BaSn₃Te₄ (space group Cmmm, No. 65); r²SCAN; harmonic average of the effective mass of holes over crystal directions: 0.073 m0